Simulation summary

We ran r²SCAN+D3(BJ) on trigonal NbSn3Se6Te2 (space group P3m1) and found that its ΔH_f is -0.26 eV atom⁻¹.
When MgTiZnGa (space group Pmmm) is calculated with PBEsol, the ΔH_f is -0.28 eV atom⁻¹.
When monoclinic Li2AgAsSeS3 (space group Cm) is calculated with PBEsol+D3(BJ) (remark: doubtful: it includes the strain energy of another functional's geometry), the ΔH_f is -0.58 eV atom⁻¹.
We ran MACE-MPA-0 (machine-learned potential) on rhombohedral Y3Pd2Sn7 (space group R-3m) and found that its ΔH_f is -0.38 eV atom⁻¹.
We ran LDA on orthorhombic SrBa3Ti4O12 (space group Amm2) (remark: doubtful: it includes the strain energy of another functional's geometry) and found that its ΔH_f is -3.55 eV atom⁻¹.
We ran PBEsol on tetragonal TiTaNiSi5 (space group P4/mmm) and found that its ΔH_f is -0.25 eV atom⁻¹.
We ran r²SCAN on orthorhombic In5N2Sb3 (space group Imm2) and found that its ΔH_f is 0.04 eV atom⁻¹.
When trigonal Au5Ag4Bi (space group P3m1) is calculated with HSE06 (remark: doubtful: it includes the strain energy of another functional's geometry), the ΔH_f is 0.13 eV atom⁻¹.
We ran SevenNet-l3i5 (machine-learned potential) on cubic Mn2IrIn (space group F-43m) and found that its ΔH_f is -0.01 eV atom⁻¹.
When orthorhombic Cu2MnGeSe4 (space group Pmn21) is calculated with LDA (remark: doubtful: it includes the strain energy of another functional's geometry), the ΔH_f is -0.05 eV atom⁻¹.
We ran PBEsol+SOC on LaAu3Al2 (space group P6/mmm) (remark: doubtful: it includes the strain energy of another functional's geometry) and found that its ΔH_f is -0.63 eV atom⁻¹.
We ran vdW-DF2 on Ca8Zn6CdIn (space group Cmmm) (remark: doubtful: it includes the strain energy of another functional's geometry) and found that its ΔH_f is -0.41 eV atom⁻¹.